copper substituted on an Mo site at the coincidence interface of tetragonal MoSi₂(110) with O-terminated low (α) quartz SiO₂(0001), 1.59 nm² of interface per solute atom, surface cell ratio 9:7, relative rotation 19°, residual SiO₂ strain 4.4% / 4% by RPBE (remark: the same calculation in r2SCAN missed its lab check; an idealized interface, with no sites tried inside the SiO2; the partner has distorted; the conductor would break within itself first; the fracture surfaces are metastable; the bare oxygen-rich face may have a lower form) -> Rice-Wang change in work of separation per solute atom, solute on the MoSi₂ fracture surface (negative if embrittling) -0.61 eV